{"formula": "BaLa3Ag4", "sg": "P4/mmm", "case": "In_Ag, 1-in-16 replacement", "xc": "DFT-r2SCAN", "substitution energy [eV]": -0.8}